- AlHI2 on Al-terminated D0₂₃-ZrAl3(110): r²SCAN+rVV10//rev-vdW-DF2 (remark: the same calculation in rev-vdW-DF2 missed its lab check on binding energies) harmonic free energy of adsorption at 10 Pa and 200 °C -1.38 eV, harmonic free energy of adsorption at 10 Pa and 300 °C -1.11 eV, harmonic free energy of adsorption at 10 Pa and 400 °C -0.84 eV
- Al(CH3CH(CH2)CH3)2Cp adsorbed on Al-terminated NiAl(100): rev-vdW-DF2 (remark: this method missed its lab check on binding energies; a bond is so stretched that an adsorbate may be little more than its pieces; an adsorbate's ring lies on the surface, and has nearly left its metal) harmonic free energy of adsorption at 10 Pa and 200 °C -1.42 eV, harmonic free energy of adsorption at 10 Pa and 300 °C -1.08 eV, harmonic free energy of adsorption at 10 Pa and 400 °C -0.75 eV
- HCN* on Al/Cu-terminated η2-CuAl(001), Miller indices in the b < c < a setting: optB88-vdW//rev-vdW-DF2 (remark: the same calculation in rev-vdW-DF2 missed its lab check on binding energies) harmonic free energy of adsorption at 10 Pa and 200 °C -0.30 eV, harmonic free energy of adsorption at 10 Pa and 300 °C -0.05 eV, harmonic free energy of adsorption at 10 Pa and 400 °C 0.19 eV
- C2H2(ads) on Ir(100): optB88-vdW//rev-vdW-DF2 (remark: the same calculation in rev-vdW-DF2 missed its lab check on binding energies) harmonic free energy of adsorption at 10 Pa and 200 °C -2.28 eV, harmonic free energy of adsorption at 10 Pa and 300 °C -2.02 eV, harmonic free energy of adsorption at 10 Pa and 400 °C -1.76 eV